Simulation summary

Formula	Case	Method	Remark	¹⁷O QCC (C_Q) [MHz]	Electric field gradient asymmetry parameter
InGaZnO$_{4}$ in the amorphous state	O atom (bonded to 2 In and 1 Ga; 3.02 Å from the defect) at interstitial H (charge -1; as a hydroxyl; nearest metals Ga at 2.4 Å, In at 2.6 Å, Ga at 2.7 Å, Zn at 2.8 Å and In at 3.3 Å)	DFT (r2SCAN)	such values missed their lab check; a learned potential made the glass; it may ionize in a larger cell; metals trap two of the electrons, and in HSE06 such forms are almost never as stable as charge +1	6.01	0.31